1. amorphous ternary oxide containing indium and gallium in a mole ratio of 1 to 1, Ga atom (bonded to 4 O; 3.97 Å from the defect) at interstitial H (charge -1; as H on metal; nearest metals Ga at 1.5 Å, In at 2.0 Å, In at 2.8 Å, Ga at 3.1 Å and In at 3.5 Å): DFT-r2SCAN (remark: such values missed their lab check; a learned potential made the glass; usually not the lowest form at this charge) ⁷¹Ga quadrupolar coupling constant C_Q 25.7 MHz, EFG asymmetry parameter η 0.31
2. tin-doped o-HfO2 (Pbcn), dopant content 6.25% of cation sites, Hf30Sn2O64 SQS supercell, one configuration, matched to the polar phase's (001) plane at +2% biaxial strain, own lowest-energy orientation: DFT-r2SCAN (remark: not checked against measurements) total energy relative to the ferroelectric orthorhombic (Pca2_1) film 68.8 meV per formula unit
3. bare Ir(111), ordered monolayer of the amine C12H27N (R-NH2 → RNH2*, R = dodecyl), 5.24 molecules per nm², 1 per cell: optB88-vdW on rev-vdW-DF2 geometries (remark: not checked against measurements; noisy by about 0.05 eV) surface work function prior to functionalisation 5.77 eV
4. hexagonal Ti3SiC2 (P63/mmc, No. 194), Zr diffusion via vacancies, occupying the Si lattice site, associated with a missing Si atom: optB86b-vdW on r²SCAN geometries (remark: the same calculation in r2SCAN missed its lab check; diffusion in real samples may be far faster) diffusion activation energy at the equilibrium vacancy concentration, bulk Si reference 3.36 eV